| crystal | space group | system | experiment | functional | remark | result |
|---|---|---|---|---|---|---|
| 6H-SiC | - | at 7.5 GPa | SiC (6H, P63mc) at ambient pressure: thermal conductivity = 4.9 W/(cm K), or 490 W/(m K) (298 K), thermal conductivity = 490 W/(m K) (single crystal, in the basal plane, 300 K, high purity), thermal conductivity = 273 W/(m K) (single crystal, along c, 300 K, semi-insulating) | PET-OMat-S (machine-learned potential) | - | κ$_{l}$,avg (300 K) 403.8 W/m-K; lattice thermal conductivity perpendicular to the c axis at 300 K 450.2 W/m-K; c-axis phonon thermal conductivity κ$_{ph}$ at T = 300 K 310.8 W/m-K; mean κ$_{lat}$ of the monoisotopic crystal at T = 300 K 458.3 W/m-K |
| VPd$_{3}$Cu$_{2}$ | P4/mmm | - | - | WC | - | computed band gap 0.00 eV |
| Sn4Ge2Si3C3 | P1 | - | - | MACE-MPA-0 (machine-learned potential) | - | atomic volume 19.6 Å³/atom |
| GaPS2Se2 | #5 | - | - | r2SCAN meta-GGA | - | theoretical density 3.592 g/cm³; average nearest-neighbor distance ⟨d$_{NN}$⟩ 2.152 Å; unit-cell edge length a 8.112 Å; unit cell dimension b 9.054 Å; length of lattice vector c 5.641 Å; cell angle beta (conventional cell) 133.9 ° |
| SbNbO$_{4}$ | P2$_{1}$/c | - | - | N12 | doubtful: it includes the strain energy of another functional's geometry | formation enthalpy -2.12 eV/atom |
| Mg$_{2}$HfTiN$_{4}$ | P2/m | - | - | DFT-LDA | doubtful | electron effective mass m* 0.37 m₀ |
| ScInWO$_{6}$ | P$\bar{3}$1c | - | - | vdW-DF3-opt1 | - | electron effective mass m* 1.04 m₀ |
| SnVS$_{4}$ | R3m | fixed SnMoS$_{4}$ cell | - | PBEsol+DMFT | - | largest long-lived d-shell local moment in the paramagnetic state 0.638 Bohr magnetons; maximum equal-time d-shell moment 1.849 Bohr magnetons; quasiparticle mass enhancement factor m*/m$_{b}$ 1.600 |